DFT results

Calculations on an O atom (bonded to 2 In and 1 Zn; 2.24 Å from the defect) at interstitial H (charge -1; as a hydroxyl; nearest metals In at 2.5 Å, In at 2.7 Å, Zn at 2.7 Å, In at 2.7 Å and In at 2.9 Å) in amorphous InGaZnO4 of low density (5.53 g/cm³) with LAK on r²SCAN geometries (remark: such values missed their lab check; a learned potential made the glass; metals trap two of the electrons, and in HSE06 such forms are almost never as stable as charge +1; includes a lasting rearrangement of the glass) yield a nuclear quadrupole coupling constant C_Q of ¹⁷O of 4.34 MHz.